We ran PET-OMat-S (machine-learned potential) on Sn2BiInSe2S3 (Cm) and found that its ΔE_f is -0.40 eV/atom.

When V3Re2Al (P4/mmm) (on the lattice of V3Ta2Al) is calculated with r²SCAN, the magnetization M is 0.33 μB/atom.

When SnGe4Se3Te2 (I4mm) is calculated with LDA, the electron band mass is 0.17 m₀.

We ran optB86b-vdW on the cadmium beryllium zinc sulfide CdBeZn2S4 (I-42m) (remark: doubtful: it includes the strain energy of another functional's geometry) and found that its ΔE_f is -0.93 eV/atom.

When the nickel carbide Ni2C (Pnnm) is calculated with GGA-PBEsol, the DOS within ~0.2 eV of E_F is 0.241 states/eV per atom.

When AlAsS4 (I-4) is calculated with SCAN+rVV10, the atomic volume is 23.3 Å³ per atom.

When ordered ZnSe0.5Te0.5 (Cm) is calculated with PBEsol+U, the calculated bandgap is 0.61 eV. In experiments on ZnSe0.5Te0.5 (alloy, F-43m), the band gap is 2.3 eV.

We ran rVV10 on the nickel platinum oxide NiPtO4 (P-3m1) (remark: doubtful: the gap is so narrow that the bands may be inverted) and found that its orientationally averaged effective hole mass (harmonic average) is 2.333 m₀.